DFT results

orthorhombic Ba2Bi3Zn2 (space group #63) by r2SCAN+rVV10 => states at the Fermi level per eV per atom of its element (Ba 5d) 0.18, states at the Fermi level per eV per atom of its element (Zn 3d) 0.004, states at the Fermi level per eV per atom of its element (Bi 6s) 0.019, states at the Fermi level per eV per atom of its element (Bi 6p) 0.28